Cu₃Pd₂ [I4/mmm] by r²SCAN → bulk resistivity at room temperature 2.3 μΩ-cm